Computed values

r2SCAN predicts that MgZn5Be4S10 (space group Cm, monoclinic) has a ρ_calc of 3.33 g/cm^3, a decomposition energy (negative if stable) of 38 meV per atom and a crystal binding energy relative to isolated atoms of 3.80 eV/atom. LDA predicts that BaAcScZrO6 (space group C2/m, monoclinic) (remark: without LO-TO splitting) has a maximum zone-center phonon frequency (no LO-TO splitting) of 772 cm⁻¹. r2SCAN gives the (110) surface of Gd2Mn2O7 (space group Fd-3m) (remark: may be polar) a surface energy σ of 1.43 J/m². r²SCAN+rVV10 gives Y4Ta20Bi4Sb7O4 (space group C2/m, monoclinic) a mean atomic volume of 19.5 Å³/atom. r2SCAN predicts that MnCoSn (space group Cmcm, orthorhombic) has a mean atomic volume of 15.5 Å³/atom. r²SCAN+U gives Cs4Li3Fe2Cr3O16 (space group P3) a site magnetic moment (max.) of 3.62 μB, a μ_0M of 0.02 T and a magnetic energy difference ΔE = E_other − E_FM (lowest-energy other order) of -253 meV per magnetic atom. r2SCAN gives YTe3 (space group Cmcm, orthorhombic) a computed energy gap of 0.00 eV. Boltzmann equation in r²SCAN, with S's mass set to 127.6 predicts that Co4Sn6Te3S3 (space group R-3, rhombohedral) (temperature: 300, mass of: S, mass: 127.6) has an off-diagonal share of the phonon thermal conductivity at room temperature from r2SCAN Boltzmann transport with one atomic species assigned a different mass of 23.97 %, a 4-phonon to total scattering rate ratio τ_4ph⁻¹/τ_tot⁻¹ for heat-carrying modes with one element's mass rescaled (phonon BTE, r2SCAN, 300 K) of 19.9 %, a phonon MFP at 50% κ_L accumulation at room temperature from the r2SCAN BTE with the atomic mass of one element modified of 10.1 nm, a lattice thermal conductivity along the a axis at room temperature from the Boltzmann transport equation in r2SCAN with the atomic mass of one element changed of 0.88 W m⁻¹ K⁻¹, a κ_L along b at room temperature (r2SCAN, phonon BTE, modified mass for one element) of 0.88 W m⁻¹ K⁻¹ and a c-axis lattice thermal conductivity at room temperature from the Boltzmann transport equation in r2SCAN with the atomic mass of one element altered of 0.95 W m⁻¹ K⁻¹. r2SCAN gives LiZnAlS3 (space group Cc, monoclinic) a low-frequency dielectric constant of 7.2. derived from AMSET without the carriers' screening of phonons (r²SCAN's bands fitted to HSE06's, with spin-orbit coupling), and from the phonons' Boltzmann equation (r²SCAN) gives AgCuSc2Te4 (space group P3m1) (temperature: 900, bands: hse06, carriers: electrons, doping: 19) a ZT_max (n-type, T = 900 K, κ_ph scaled from 300 K) of 2.47. r2SCAN gives In5Ga2 (space group Ibam) a G-modulus of 4 GPa and an elastic modulus of 12 GPa. r²SCAN+rVV10 predicts that NaInSe2 (space group R-3m, rhombohedral) has a ρ_calc of 5.20 g/cm^3, a decomposition energy (negative if stable) of -62 meV per atom and a crystal binding energy relative to isolated atoms of 3.30 eV/atom. r²SCAN+rVV10 predicts that CsAgSe (space group Cmcm, orthorhombic) has a heat of formation of -0.80 eV/atom. DD-r²SCANH with spin-orbit coupling gives InOBr (space group I4/m, tetragonal) a computed energy gap of 3.67 eV. HSE06 gives NaSrCaGeN3 (space group C2/m, monoclinic) a computed energy gap of 2.88 eV. r2SCAN gives GeSi15C16 (001) (space group P-42m, tetragonal) a surface energy σ of 3.59 J/m². Boltzmann equation in r²SCAN gives pyrochlore Y2Ge2O7 (space group Fd-3m, cubic) (temperature: 300) an isotropic average of the lattice thermal conductivity tensor at room temperature (Boltzmann transport, r2SCAN meta-GGA) of 7.62 W m⁻¹ K⁻¹, a lowest principal lattice thermal conductivity at room temperature from the phonon Boltzmann equation with r2SCAN force constants of 7.62 W m⁻¹ K⁻¹, a ratio of κ_L in the most conductive direction to that in the least conductive at room temperature (Boltzmann transport, r²SCAN) of 1.00, a r2SCAN Boltzmann-equation mean phonon linewidth relative to frequency at room temperature of 2.30 % and a relative coherence contribution to the lattice thermal conductivity at room temperature (BTE, r2SCAN) of 7.70 %. r²SCAN+rVV10 predicts that BaAu2Ga2 (space group I4/mmm, tetragonal) has a bulk elastic modulus of 69 GPa. r²SCAN+D4 gives Mo4P3Te2 (space group R-3m) a G-modulus of 54 GPa and an elastic modulus of 131 GPa. r²SCAN+rVV10 predicts that KAl3SnP4 (11-20) (space group P63mc, hexagonal) has an E_vac − E_F of 4.42 eV. r²SCAN+rVV10 predicts that Ca2InS3 (space group P-3m1, trigonal) has a ρ_calc of 3.53 g/cm^3, a decomposition energy (negative if stable) of 152 meV per atom, a crystal binding energy relative to isolated atoms of 4.46 eV/atom and a D(E_F) of 0.34 per eV per atom. r2SCAN gives BaNb3S6 (space group P-62m, hexagonal) a heat of formation of -1.62 eV/atom. r2SCAN predicts that GdRu2Sb (space group Fm-3m, cubic) has a bulk elastic modulus of 167 GPa. r²SCAN+U predicts that Nd2WO6 (space group P212121, orthorhombic) (remark: 4f moments left out) has a net magnetization of 0.00 μB per atom.